Relaxed structures from a DFT study of these cases:
- SiH2I2 adsorbed on a full inhibitor layer of (dimethylamino)trimethylsilane (bound by SiMe3(NMe2) + H* → SiC3H9* + C2H7N; 2.8 per nm²) on amorphous SiO2 with 4.1 OH per nm²
- the reaction O-H* + SiH2I2 → O-SiH2I* + HI at a full inhibitor layer of (dimethylamino)trimethylsilane (bound by SiMe3(NMe2) + H* → SiC3H9* + C2H7N; 2.8 per nm²) on amorphous SiO2 with 4.1 OH per nm²
- the reaction O-H* + SiH2I2 → O-SiHI2* + H2 at a full inhibitor layer of (dimethylamino)trimethylsilane (bound by SiMe3(NMe2) + H* → SiC3H9* + C2H7N; 2.8 per nm²) on amorphous SiO2 with 4.1 OH per nm²
- the reaction O-[C3H9Si]* + SiH2I2 → O-SiH2I* + [C3H9Si]I at a full inhibitor layer of (dimethylamino)trimethylsilane (bound by SiMe3(NMe2) + H* → SiC3H9* + C2H7N; 2.8 per nm²) on amorphous SiO2 with 4.1 OH per nm²
- SiH2I2 adsorbed on a full inhibitor layer of (dimethylamino)trimethylsilane (bound by SiMe3(NMe2) + H* → SiC3H9* + C2H7N; 2.8 per nm²), less one molecule per cell, on amorphous SiO2 with 4.1 OH per nm²
- the reaction O-H* + SiH2I2 → O-SiH2I* + HI at a full inhibitor layer of (dimethylamino)trimethylsilane (bound by SiMe3(NMe2) + H* → SiC3H9* + C2H7N; 2.8 per nm²), less one molecule per cell, on amorphous SiO2 with 4.1 OH per nm²
- the reaction O-H* + SiH2I2 → O-SiHI2* + H2 at a full inhibitor layer of (dimethylamino)trimethylsilane (bound by SiMe3(NMe2) + H* → SiC3H9* + C2H7N; 2.8 per nm²), less one molecule per cell, on amorphous SiO2 with 4.1 OH per nm²
- the reaction O-[C3H9Si]* + SiH2I2 → O-SiH2I* + [C3H9Si]I at a full inhibitor layer of (dimethylamino)trimethylsilane (bound by SiMe3(NMe2) + H* → SiC3H9* + C2H7N; 2.8 per nm²), less one molecule per cell, on amorphous SiO2 with 4.1 OH per nm²

They can include metastable forms and reference structures, such as a clean host or a free molecule. Learned potentials proposed many of the starting structures, and made any amorphous part.

A slab (C12H44O60Si33), relaxed in r2SCAN+rVV10 with the first 34 atoms held:
149
Lattice="12.0481 0 0 -0.1842 12.0409 0 0 0 27.5" pbc="T T F"
H 6.495 8.504 6
H 1.397 2.37 6.221
H 5.891 4.253 6.189
H 11.44 11.547 6.235
O 0.269 11.591 6.618
O 0.771 2.226 6.933
O 8.161 3.645 7.092
H 10.633 4.226 7.212
Si 6.606 3.958 7.436
Si 6.571 8.685 7.449
Si 0.771 0.764 7.654
O 7.192 10.182 7.743
H 2.94 4.14 7.884
Si 9.444 3.98 8.027
O 5.941 2.668 8.148
O 7.549 7.546 8.092
O 5.076 8.57 8.086
O 2.237 0.405 8.21
O 6.488 5.182 8.481
O 9.145 0.083 8.704
O 11.695 0.874 8.784
O 9.067 5.368 8.81
O 3.884 10.753 8.875
O 9.703 2.679 8.951
Si 7.654 6.183 8.968
Si 7.948 10.878 9
Si 3.326 0.06 9.347
Si 10.2 1.178 9.301
Si 4.285 9.267 9.312
O 8.806 9.659 9.647
O 2.968 8.441 9.835
O 6.863 11.426 10.101
O 5.329 9.28 10.562
O 2.308 11.819 10.685
Si 3.015 4.301 9.327
O 3.039 5.896 9.456
O 4.47 1.16 9.66
Si 5.357 2.513 9.656
O 4.373 3.737 9.992
O 1.793 3.61 10.143
O 7.315 6.469 10.514
Si 2.865 7.021 10.57
O 6.549 2.63 10.75
O 10.345 1.096 10.908
Si 9.197 9.488 11.219
O 1.414 6.772 11.261
O 10.663 10.065 11.509
O 11.746 3.27 11.572
O 4.137 7.038 11.588
O 9.043 3.18 11.744
Si 1.318 3.322 11.666
O 9.03 7.972 11.727
Si 7.106 11.488 11.719
Si 10.452 2.367 11.914
Si 4.994 8.395 11.925
Si 7.596 2.462 11.968
Si 7.696 7.074 11.957
Si 1.988 0.302 12.12
O 7.918 0.882 12.07
O 8.175 10.363 12.099
O 1.991 1.935 12.207
O 0.287 11.886 12.358
O 6.429 7.943 12.519
O 1.744 4.577 12.635
Si 1.195 6.115 12.731
Si 11.37 10.688 12.821
O 5.892 11.265 12.77
O 4.021 9.247 12.896
O 8.042 5.904 12.994
O 2.718 11.592 13.223
O 11.737 6.062 13.341
O 10.69 1.898 13.44
O 7.025 2.88 13.423
O 0.204 9.447 13.374
O 1.916 7.227 13.688
Si 3.354 10.283 13.946
O 10.32 11.349 13.892
Si 1.116 8.511 14.332
H 10.103 3.877 14.361
Si 5.906 11.372 14.414
Si 10.197 0.798 14.53
Si 8.591 5.603 14.485
O 9.212 4.108 14.635
O 6.113 0.886 14.82
Si 7.265 2.026 14.802
H 4.047 2.787 14.793
O 9.73 6.713 14.847
O 8.657 1.19 14.854
H 4.606 4.463 14.866
Si 11.32 6.466 14.883
O 2.269 9.501 14.878
O 4.484 10.815 14.943
O 7.065 10.528 15.134
H 1.826 0.303 15.227
O 0.059 7.822 15.351
C 4.22 3.632 15.464
O 7.383 5.686 15.552
O 11.009 0.962 15.9
H 3.253 3.94 15.87
H 7.22 4.809 15.934
O 11.737 5.273 15.875
O 6.929 2.958 16.088
H 11.433 10.071 16.11
C 1.753 0.696 16.243
H 1.954 1.767 16.184
H 9.375 8.915 16.287
H 8.033 7.804 16.575
Si 7.268 10.141 16.75
H 2.551 0.229 16.824
Si 5.422 3.202 16.818
Si 0.078 0.314 16.943
H 5.196 8.801 16.879
C 8.477 8.751 16.883
C 11.679 10.521 17.071
H 4.841 0.813 17.154
H 10.18 3.094 17.318
H 8.892 11.941 17.297
H 0.531 10.026 17.446
H 7.432 0.463 17.548
H 1.477 3.429 17.538
Si 11.66 5.085 17.531
H 5.792 5.579 17.505
C 5.647 9.586 17.49
H 9.272 4.569 17.634
H 4.916 10.389 17.592
C 7.907 11.641 17.655
C 4.915 1.698 17.787
H 2.044 5.08 17.804
H 10.861 10.283 17.755
C 10.181 4.02 17.896
H 10.575 7.274 17.948
H 8.778 8.652 17.93
C 1.251 4.367 18.047
C 5.649 4.62 18.004
H 3.933 1.874 18.235
H 0.271 7.392 18.17
C 11.452 6.751 18.336
H 5.834 9.167 18.484
C 11.868 1.042 18.635
H 5.616 1.492 18.599
H 4.762 4.702 18.638
H 0.014 2.111 18.69
H 6.506 4.447 18.661
H 7.99 11.418 18.723
H 10.844 0.866 18.974
H 10.121 3.763 18.957
H 1.289 4.184 19.124
H 0.492 0.542 19.34
H 11.317 6.634 19.415

A slab (C12H46I2O60Si34), relaxed in r2SCAN+rVV10 with the first 34 atoms held:
154
Lattice="12.0481 0 0 -0.1842 12.0409 0 0 0 37.5" pbc="T T F"
H 6.495 8.504 6
H 1.397 2.37 6.221
H 5.891 4.253 6.189
H 11.44 11.547 6.236
O 0.269 11.591 6.618
O 0.771 2.226 6.933
O 8.161 3.645 7.092
H 10.633 4.226 7.212
Si 6.606 3.958 7.436
Si 6.571 8.685 7.449
Si 0.771 0.764 7.654
O 7.192 10.182 7.744
H 2.94 4.14 7.884
Si 9.444 3.98 8.027
O 5.941 2.668 8.148
O 7.549 7.546 8.092
O 5.076 8.57 8.086
O 2.237 0.405 8.21
O 6.488 5.182 8.481
O 9.145 0.083 8.704
O 11.695 0.874 8.784
O 9.067 5.368 8.81
O 3.884 10.753 8.875
O 9.703 2.679 8.951
Si 7.654 6.183 8.968
Si 7.948 10.878 9.001
Si 3.326 0.06 9.347
Si 10.2 1.178 9.301
Si 4.285 9.267 9.312
O 8.806 9.659 9.647
O 2.968 8.441 9.835
O 6.863 11.426 10.101
O 5.329 9.28 10.562
O 2.308 11.819 10.685
Si 3.006 4.312 9.325
O 3.036 5.906 9.456
Si 5.347 2.521 9.649
O 4.469 1.162 9.663
O 4.359 3.739 9.989
O 1.779 3.639 10.144
O 7.334 6.472 10.52
Si 2.858 7.024 10.577
O 6.552 2.666 10.719
O 10.328 1.095 10.913
Si 9.223 9.507 11.211
O 1.401 6.778 11.26
O 10.694 10.091 11.469
O 11.742 3.261 11.562
O 4.135 7.038 11.592
O 9.04 3.195 11.741
Si 1.312 3.336 11.667
O 9.039 7.996 11.74
Si 7.114 11.49 11.721
Si 10.443 2.374 11.91
Si 4.992 8.397 11.924
Si 7.576 2.499 11.952
Si 7.709 7.089 11.96
Si 2.014 0.322 12.124
O 7.858 0.912 12.068
O 8.229 10.407 12.09
O 2.015 1.958 12.19
O 0.306 11.927 12.373
O 6.43 7.943 12.525
O 1.696 4.594 12.649
Si 1.149 6.134 12.733
Si 11.364 10.733 12.795
O 5.942 11.17 12.791
O 4.004 9.256 12.868
O 8.066 5.927 13.011
O 2.757 11.632 13.235
O 11.688 6.103 13.35
O 7.002 2.979 13.381
O 0.181 9.489 13.361
O 10.657 1.949 13.456
O 1.871 7.25 13.683
O 10.282 11.397 13.828
Si 3.376 10.296 13.935
H 9.865 3.799 14.31
Si 1.09 8.552 14.314
Si 5.917 11.417 14.423
Si 10.111 0.82 14.501
Si 8.546 5.64 14.526
O 5.998 0.962 14.622
H 3.981 2.796 14.608
Si 7.173 2.08 14.746
H 4.7 4.401 14.735
H 1.543 1.141 14.772
O 8.572 1.245 14.769
O 9.092 4.141 14.771
O 2.265 9.524 14.834
Si 11.309 6.506 14.907
O 9.702 6.719 14.941
O 4.534 10.76 14.945
C 4.181 3.622 15.296
O 0.023 7.888 15.342
O 7.132 10.816 15.28
H 1.066 2.658 15.52
O 7.283 5.832 15.525
H 3.22 4.026 15.62
C 1.431 1.65 15.732
H 7.129 8.346 15.709
O 10.837 0.905 15.923
O 11.793 5.336 15.892
H 0.121 10.396 15.984
O 6.794 2.886 16.083
H 2.424 1.724 16.166
I 4.269 7.111 16.253
Si 6.698 7.098 16.346
H 9.89 10.404 16.368
H 9.13 8.832 16.49
H 4.419 0.614 16.682
Si 5.24 3.017 16.708
Si 0.211 0.702 16.755
C 9.161 9.824 16.937
Si 7.571 10.787 16.902
C 0.436 10.934 16.875
H 1.51 10.779 17.001
H 9.072 0.845 17.346
C 4.595 1.405 17.409
H 10.261 3.196 17.352
H 7.361 1.121 17.634
H 1.572 3.551 17.622
H 9.335 4.66 17.615
Si 11.726 5.19 17.558
H 5.62 9.281 17.554
C 8.156 0.383 17.703
H -0.077 10.475 17.721
H 5.34 10.976 17.831
H 3.649 1.621 17.917
C 10.242 4.13 17.916
H 2.105 5.215 17.867
H 10.698 7.436 17.91
C 6.102 10.196 17.886
H 9.539 9.731 17.957
C 1.318 4.495 18.105
H 5.591 5.106 18.092
H 5.27 1.033 18.182
C 5.304 4.072 18.231
H 0.397 7.484 18.155
C 11.547 6.883 18.317
C 0.005 1.269 18.515
I 7.567 7.009 18.641
H 11.906 2.334 18.657
H 4.314 4.069 18.697
H 8.288 0.151 18.767
H 6.006 3.627 18.942
H 6.373 10.074 18.936
H 11.203 0.746 18.961
H 10.141 3.891 18.977
H 0.897 0.972 19.075
H 1.334 4.336 19.186
H 11.39 6.794 19.396
H 5.143 11.239 29.434
H 4.876 11.092 30.11

A slab (C12H44I2O60Si34), relaxed in r2SCAN+rVV10 with the first 34 atoms held:
152
Lattice="12.0481 0 0 -0.1842 12.0409 0 0 0 37.5" pbc="T T F"
H 6.495 8.504 6
H 1.397 2.37 6.221
H 5.891 4.253 6.189
H 11.44 11.547 6.235
O 0.269 11.591 6.618
O 0.771 2.226 6.933
O 8.161 3.645 7.092
H 10.633 4.226 7.212
Si 6.606 3.958 7.436
Si 6.571 8.685 7.449
Si 0.771 0.764 7.654
O 7.192 10.182 7.743
H 2.94 4.14 7.884
Si 9.444 3.98 8.027
O 5.941 2.668 8.148
O 7.549 7.546 8.092
O 5.076 8.57 8.086
O 2.237 0.405 8.21
O 6.488 5.182 8.481
O 9.145 0.083 8.704
O 11.695 0.874 8.784
O 9.067 5.368 8.81
O 3.884 10.753 8.875
O 9.703 2.679 8.951
Si 7.654 6.183 8.968
Si 7.948 10.878 9.001
Si 3.326 0.06 9.347
Si 10.2 1.178 9.301
Si 4.285 9.267 9.312
O 8.806 9.659 9.647
O 2.968 8.441 9.835
O 6.863 11.426 10.101
O 5.329 9.28 10.562
O 2.308 11.819 10.685
Si 3.007 4.312 9.325
O 3.039 5.906 9.455
Si 5.348 2.52 9.649
O 4.47 1.161 9.663
O 4.359 3.738 9.99
O 1.78 3.642 10.146
O 7.334 6.472 10.52
Si 2.859 7.024 10.576
O 6.553 2.665 10.718
O 10.328 1.096 10.913
Si 9.223 9.506 11.21
O 1.402 6.775 11.258
O 10.694 10.09 11.469
O 11.742 3.262 11.562
O 4.135 7.038 11.592
O 9.04 3.195 11.74
Si 1.312 3.337 11.668
O 9.039 7.995 11.74
Si 7.115 11.49 11.72
Si 10.443 2.375 11.91
Si 4.992 8.397 11.924
Si 7.576 2.499 11.951
Si 7.709 7.089 11.959
Si 2.014 0.322 12.124
O 7.859 0.912 12.068
O 8.229 10.406 12.09
O 2.015 1.958 12.19
O 0.306 11.927 12.373
O 6.431 7.943 12.525
O 1.696 4.593 12.651
Si 1.15 6.133 12.733
Si 11.364 10.732 12.795
O 5.942 11.17 12.791
O 4.005 9.257 12.868
O 8.064 5.927 13.012
O 2.757 11.632 13.234
O 11.688 6.103 13.35
O 7.001 2.979 13.38
O 0.181 9.488 13.361
O 10.657 1.949 13.455
O 1.871 7.25 13.682
O 10.281 11.396 13.828
Si 3.377 10.296 13.935
H 9.862 3.799 14.312
Si 1.091 8.552 14.313
Si 5.918 11.417 14.422
Si 10.111 0.819 14.5
Si 8.546 5.643 14.527
O 6 0.962 14.622
H 3.987 2.798 14.604
Si 7.173 2.081 14.745
H 4.699 4.407 14.739
H 1.568 1.144 14.783
O 8.573 1.245 14.769
O 9.09 4.142 14.772
O 2.266 9.524 14.834
Si 11.309 6.506 14.906
O 9.703 6.721 14.939
O 4.534 10.761 14.945
C 4.181 3.623 15.295
O 0.025 7.887 15.342
O 7.133 10.815 15.279
H 1.057 2.658 15.516
O 7.283 5.835 15.525
H 3.217 4.022 15.616
C 1.432 1.655 15.739
H 7.125 8.349 15.714
O 10.837 0.902 15.922
O 11.791 5.336 15.892
H 0.123 10.396 15.984
O 6.794 2.886 16.082
H 2.416 1.747 16.189
I 4.268 7.11 16.26
Si 6.696 7.099 16.349
H 9.888 10.402 16.368
H 9.127 8.831 16.5
H 4.4 0.618 16.673
Si 5.239 3.015 16.707
Si 0.211 0.701 16.755
C 9.159 9.825 16.941
Si 7.57 10.788 16.901
C 0.44 10.935 16.874
H 1.514 10.781 16.997
H 9.067 0.848 17.341
C 4.593 1.402 17.404
H 10.259 3.199 17.359
H 7.358 1.122 17.636
H 1.567 3.552 17.625
H 9.333 4.663 17.622
Si 11.724 5.194 17.559
H 5.646 9.258 17.58
C 8.153 0.385 17.701
H -0.069 10.474 17.722
H 5.315 10.954 17.782
H 3.656 1.621 17.928
C 10.241 4.134 17.92
H 2.104 5.216 17.866
H 10.7 7.442 17.904
C 6.097 10.198 17.881
H 9.538 9.738 17.962
C 1.315 4.497 18.105
H 5.602 5.098 18.094
H 5.277 1.019 18.163
C 5.304 4.067 18.232
H 0.398 7.486 18.154
C 11.546 6.888 18.315
C 0 1.266 18.515
I 7.567 7.01 18.643
H 11.904 2.332 18.658
H 4.313 4.073 18.693
H 8.29 0.152 18.764
H 6 3.615 18.945
H 6.354 10.124 18.941
H 11.194 0.745 18.957
H 10.145 3.897 18.983
H 0.889 0.965 19.077
H 1.331 4.341 19.187
H 11.385 6.801 19.394

A slab (C12H44O60Si33), relaxed in r2SCAN+rVV10 with the first 34 atoms held:
149
Lattice="12.0481 0 0 -0.1842 12.0409 0 0 0 27.5" pbc="T T F"
H 6.495 8.504 6
H 1.397 2.37 6.221
H 5.891 4.253 6.189
H 11.44 11.547 6.235
O 0.269 11.591 6.618
O 0.771 2.226 6.933
O 8.161 3.645 7.092
H 10.633 4.226 7.212
Si 6.606 3.958 7.436
Si 6.571 8.685 7.449
Si 0.771 0.764 7.654
O 7.192 10.182 7.743
H 2.94 4.14 7.884
Si 9.444 3.98 8.027
O 5.941 2.668 8.148
O 7.549 7.546 8.092
O 5.076 8.57 8.086
O 2.237 0.405 8.21
O 6.488 5.182 8.481
O 9.145 0.083 8.704
O 11.695 0.874 8.784
O 9.067 5.368 8.81
O 3.884 10.753 8.875
O 9.703 2.679 8.951
Si 7.654 6.183 8.968
Si 7.948 10.878 9
Si 3.326 0.06 9.347
Si 10.2 1.178 9.301
Si 4.285 9.267 9.312
O 8.806 9.659 9.647
O 2.968 8.441 9.835
O 6.863 11.426 10.101
O 5.329 9.28 10.562
O 2.308 11.819 10.685
Si 3.009 4.308 9.329
O 3.02 5.902 9.475
O 4.469 1.164 9.661
Si 5.355 2.517 9.656
O 4.37 3.741 9.99
O 1.786 3.623 10.148
O 7.356 6.452 10.532
Si 2.85 7.029 10.59
O 6.553 2.638 10.746
O 10.351 1.097 10.907
Si 9.201 9.503 11.214
O 1.405 6.779 11.301
O 10.674 10.092 11.44
O 11.76 3.267 11.605
O 4.129 7.046 11.6
O 9.057 3.187 11.747
Si 1.333 3.336 11.679
O 9.051 7.99 11.737
Si 7.106 11.5 11.712
Si 10.461 2.36 11.918
Si 5.004 8.395 11.927
Si 7.604 2.471 11.962
Si 7.731 7.072 11.977
Si 2.01 0.326 12.12
O 7.931 0.892 12.06
O 8.168 10.368 12.092
O 2.031 1.958 12.205
O 0.295 11.942 12.345
O 6.439 7.925 12.516
O 1.761 4.588 12.651
Si 11.382 10.717 12.749
O 5.863 11.311 12.729
Si 1.203 6.121 12.782
O 4.036 9.266 12.89
O 8.132 5.95 13.051
O 2.743 11.638 13.236
O 0.265 9.491 13.256
O 7.037 2.899 13.415
O 10.663 1.895 13.453
O 11.781 6.023 13.478
O 1.916 7.262 13.714
O 10.276 11.334 13.778
Si 3.38 10.315 13.935
H 10.014 3.756 14.169
Si 1.119 8.584 14.283
Si 5.913 11.401 14.376
Si 10.147 0.742 14.489
Si 8.659 5.587 14.543
H 4.117 3 14.63
O 9.277 4.091 14.686
O 6.078 0.911 14.795
O 8.622 1.175 14.836
Si 7.245 2.035 14.794
H 4.735 4.648 14.818
O 2.272 9.557 14.851
O 4.522 10.804 14.945
Si 11.401 6.53 15.008
O 9.8 6.658 15
O 7.135 10.576 14.984
H 1.632 1.515 15.14
C 4.282 3.805 15.349
O 0.014 8 15.307
O 7.437 5.648 15.588
H 9.527 8.955 15.595
H 3.303 4.124 15.713
H 0.941 2.981 15.846
O 10.927 0.744 15.869
H 7.282 4.769 15.969
C 1.352 1.996 16.083
O 6.912 2.959 16.085
O -0.021 5.568 16.145
H 6.448 7.761 16.105
H 2.917 6.45 16.2
C 9.276 9.52 16.491
Si 7.486 9.983 16.506
H 9.913 10.406 16.518
H 1.033 10.798 16.484
H 2.272 2.132 16.649
Si 5.385 3.275 16.751
C 6.349 8.554 16.848
H 2.313 7.957 16.891
H 5.309 8.892 16.858
Si 0.106 0.926 16.95
H 4.553 0.94 17.021
C 2.435 6.889 17.077
H 9.52 8.897 17.355
C 0.653 11.31 17.369
H 7.868 0.219 17.492
H 5.803 5.621 17.51
Si 0.827 6.049 17.519
C 4.761 1.787 17.675
H 6.571 8.114 17.824
C 7.185 11.325 17.763
H 3.133 6.786 17.912
H -0.081 10.66 17.851
H 6.119 11.526 17.878
H 1.842 3.829 18.009
C 5.62 4.654 17.98
H 11.615 8.127 17.966
H 1.494 11.432 18.058
H 3.845 2.043 18.213
H 10.849 2.582 18.247
H 5.496 1.478 18.421
C 11.345 1.634 18.467
C 1.222 4.551 18.541
C 11.789 7.195 18.506
H 4.713 4.74 18.584
H 6.448 4.442 18.662
H 10.82 6.74 18.724
H 7.568 11.014 18.739
H 10.577 0.931 18.8
H 0.326 4.039 18.887
H -0.007 1.785 19.294
H 1.778 4.88 19.424
H 0.216 7.444 19.459

A slab (C12H46I2O60Si34), relaxed in r2SCAN+rVV10 with the first 34 atoms held:
154
Lattice="12.0481 0 0 -0.1842 12.0409 0 0 0 37.5" pbc="T T F"
H 6.495 8.504 6
H 1.397 2.37 6.221
H 5.891 4.253 6.189
H 11.44 11.547 6.235
O 0.269 11.591 6.618
O 0.771 2.226 6.933
O 8.161 3.645 7.092
H 10.633 4.226 7.212
Si 6.606 3.958 7.436
Si 6.571 8.685 7.449
Si 0.771 0.764 7.654
O 7.192 10.182 7.743
H 2.94 4.14 7.884
Si 9.444 3.98 8.027
O 5.941 2.668 8.148
O 7.549 7.546 8.092
O 5.076 8.57 8.086
O 2.237 0.405 8.21
O 6.488 5.182 8.481
O 9.145 0.083 8.704
O 11.695 0.874 8.784
O 9.067 5.368 8.81
O 3.884 10.753 8.875
O 9.703 2.679 8.951
Si 7.654 6.183 8.968
Si 7.948 10.878 9.001
Si 3.326 0.06 9.347
Si 10.2 1.178 9.301
Si 4.285 9.267 9.312
O 8.806 9.659 9.647
O 2.968 8.441 9.835
O 6.863 11.426 10.101
O 5.329 9.28 10.562
O 2.308 11.819 10.685
Si 3.011 4.306 9.338
O 2.976 5.897 9.507
O 4.472 1.17 9.67
Si 5.37 2.523 9.67
O 4.387 3.756 9.988
O 1.809 3.587 10.161
O 7.283 6.471 10.506
Si 2.821 7.036 10.617
O 6.561 2.662 10.79
O 10.362 1.097 10.904
Si 9.221 9.472 11.202
O 1.398 6.764 11.377
O 10.726 9.979 11.412
O 11.778 3.266 11.623
O 4.117 7.059 11.61
Si 1.351 3.319 11.693
O 9.013 7.958 11.701
Si 7.134 11.481 11.712
O 9.104 3.169 11.856
Si 7.657 7.101 11.937
Si 4.975 8.418 11.926
O 7.956 0.879 12.026
Si 10.514 2.32 11.957
Si 7.631 2.45 11.995
Si 2.021 0.304 12.13
O 8.223 10.373 12.083
O 2.019 1.934 12.233
O 0.324 11.858 12.318
O 6.414 7.985 12.516
O 1.809 4.56 12.668
Si 11.459 10.594 12.712
O 5.923 11.295 12.769
Si 1.254 6.091 12.872
O 4.014 9.299 12.874
O 7.954 5.936 12.997
O 0.374 9.386 13.196
O 2.767 11.654 13.257
O 10.777 1.773 13.446
O 7.141 2.824 13.498
O 11.91 5.928 13.703
O 2.022 7.237 13.748
H 9.346 3.974 13.836
H 4.141 4.741 13.795
O 10.358 11.18 13.755
Si 3.402 10.332 13.959
Si 1.209 8.549 14.302
H 5.777 4.546 14.398
Si 5.973 11.356 14.419
Si 10.288 0.594 14.459
Si 8.595 5.917 14.487
H 4.978 6.127 14.498
C 4.832 5.049 14.589
O 9.772 7.034 14.581
O 9.247 4.431 14.681
O 8.75 1.001 14.763
Si 7.405 1.898 14.832
O 6.178 0.862 14.881
O 2.32 9.552 14.881
Si 11.276 6.666 15.047
O 7.176 10.506 15.034
O 4.56 10.795 14.955
O 0.11 8.007 15.346
H 1.056 2.764 15.386
H 3.423 2.269 15.611
O 7.562 6.351 15.635
H 1.716 5.206 15.653
H 2.15 0.067 15.767
O 11.086 0.545 15.831
H 6.931 5.766 16.069
O 7.364 2.804 16.17
Si 4.038 4.591 16.205
H 2.654 6.596 16.244
H 9.395 8.599 16.164
H 11.732 3.408 16.285
H 9.976 10.263 16.261
C 0.579 2.79 16.371
C 2.454 5.534 16.387
O 11.242 5.854 16.435
H 4.92 2.324 16.543
C 3.924 2.755 16.453
H 6.152 8.131 16.559
Si 7.543 10.162 16.634
C 9.284 9.54 16.697
C 1.492 12 16.745
Si 0.19 1.058 16.902
H 1.227 10.949 16.878
H 9.751 2.583 16.993
H 1.259 3.288 17.056
C 6.268 8.966 17.249
Si 8.486 3.28 17.268
H 8.603 4.734 17.268
H 8.469 0.349 17.393
H 3.375 2.521 17.366
H 2.02 5.398 17.376
H 5.3 9.461 17.355
H 2.43 0.205 17.497
H 6.706 0.221 17.553
C 7.463 11.717 17.649
H 9.574 9.388 17.739
H 8.821 6.993 17.817
H -0.095 8.611 17.937
Si 11.212 6.253 18.069
H 1.309 7.553 18.078
I 5.358 5.409 18.159
H 6.544 8.552 18.221
C 0.283 7.704 18.412
C 11.559 0.871 18.621
C 9.484 6.703 18.632
H 7.582 11.464 18.706
H 10.635 1.421 18.802
H 11.205 3.863 18.762
H 11.171 11.854 18.814
H 0.775 4.54 18.96
C 11.758 4.762 19.043
H 9.011 5.876 19.166
H 9.544 7.545 19.327
H 0.246 1.202 19.36
H 0.303 7.876 19.493
I 7.927 2.72 19.596
H 11.543 4.951 20.099

A slab (C9H37IO60Si33), relaxed in r2SCAN+rVV10 with the first 34 atoms held:
140
Lattice="12.0481 0 0 -0.1842 12.0409 0 0 0 37.5" pbc="T T F"
H 6.495 8.504 6
H 1.397 2.37 6.221
H 5.891 4.253 6.189
H 11.44 11.547 6.235
O 0.269 11.591 6.618
O 0.771 2.226 6.933
O 8.161 3.645 7.092
H 10.633 4.226 7.212
Si 6.606 3.958 7.436
Si 6.571 8.685 7.449
Si 0.771 0.764 7.654
O 7.192 10.182 7.743
H 2.94 4.14 7.884
Si 9.444 3.98 8.027
O 5.941 2.668 8.148
O 7.549 7.546 8.092
O 5.076 8.57 8.086
O 2.237 0.405 8.21
O 6.488 5.182 8.481
O 9.145 0.083 8.704
O 11.695 0.874 8.784
O 9.067 5.368 8.81
O 3.884 10.753 8.875
O 9.703 2.679 8.951
Si 7.654 6.183 8.968
Si 7.948 10.878 9.001
Si 3.326 0.06 9.347
Si 10.2 1.178 9.301
Si 4.285 9.267 9.312
O 8.806 9.659 9.647
O 2.968 8.441 9.835
O 6.863 11.426 10.101
O 5.329 9.28 10.562
O 2.308 11.819 10.685
Si 3.012 4.309 9.334
O 3.003 5.901 9.493
O 4.473 1.166 9.667
Si 5.364 2.52 9.665
O 4.38 3.748 9.988
O 1.798 3.618 10.159
O 7.325 6.466 10.522
Si 2.841 7.034 10.604
O 6.556 2.654 10.779
O 10.337 1.077 10.901
Si 9.205 9.49 11.211
O 1.409 6.796 11.341
O 10.691 10.043 11.424
O 11.76 3.241 11.586
O 4.127 7.053 11.608
Si 1.329 3.329 11.685
O 9.032 7.979 11.735
Si 7.11 11.485 11.713
O 9.085 3.161 11.837
Si 10.495 2.309 11.937
Si 4.984 8.41 11.93
O 7.939 0.875 12.036
Si 7.61 2.445 11.992
Si 7.691 7.092 11.963
Si 2.008 0.324 12.118
O 8.186 10.367 12.095
O 2.027 1.953 12.212
O 0.295 11.921 12.299
O 6.422 7.961 12.523
O 1.721 4.581 12.668
Si 11.449 10.65 12.711
O 5.879 11.31 12.75
Si 1.178 6.117 12.81
O 4.014 9.275 12.892
O 8.031 5.953 13.037
O 0.4 9.447 13.132
O 2.725 11.633 13.244
O 10.741 1.785 13.432
O 7.107 2.829 13.484
O 11.735 6.066 13.463
H 9.385 3.843 13.669
O 1.919 7.206 13.785
O 10.389 11.208 13.815
Si 3.359 10.315 13.95
Si 1.132 8.565 14.273
Si 5.915 11.379 14.398
Si 10.261 0.639 14.478
Si 8.583 5.666 14.535
O 9.323 4.223 14.554
O 8.709 0.995 14.77
Si 7.371 1.916 14.826
O 6.142 0.872 14.877
O 2.267 9.541 14.878
Si 11.308 6.593 14.974
O 9.701 6.772 14.965
O 7.106 10.497 15.006
O 4.508 10.805 14.95
H 1.957 1.067 15.12
O -0.068 8.068 15.23
H 1.33 2.677 15.492
O 7.382 5.645 15.612
H 6.034 7.995 15.799
O 11.044 0.711 15.858
C 1.642 1.727 15.933
H 7.061 6.456 16.014
H 9.457 8.853 16.003
O 7.312 2.799 16.155
O 11.858 5.651 16.152
H 2.526 1.915 16.547
Si 7.32 9.957 16.568
H 9.719 10.451 16.697
C 6.181 8.484 16.768
C 9.113 9.545 16.771
H 0.956 10.653 16.755
Si 0.265 0.928 16.892
H 2.651 4.829 17.087
H 2.027 7.806 17.116
H 5.188 8.808 17.09
H 8.961 4.327 17.406
H 6.536 7.758 17.505
C 0.604 11.312 17.55
Si 7.835 3.393 17.562
H 5.813 11.659 17.585
H 7.692 0.117 17.675
Si 0.506 5.897 17.657
H 9.303 9.093 17.749
H 1.565 3.642 17.806
C 1.241 7.599 17.845
H 0.499 8.394 17.774
C 6.832 11.303 17.758
H 11.231 2.909 17.852
C 1.89 4.678 17.857
H 11.827 10.813 18.064
C 11.614 1.972 18.262
H 1.423 11.424 18.265
H 8.202 2.277 18.46
H 10.775 1.444 18.724
I 6.002 4.557 18.702
H 10.39 6.393 18.73
H 2.373 4.83 18.826
H 1.699 7.655 18.838
H 6.886 10.94 18.788
C 11.219 5.714 18.944
H 0.285 2.21 19.048
H 10.814 4.704 19.009
H 11.615 5.978 19.928
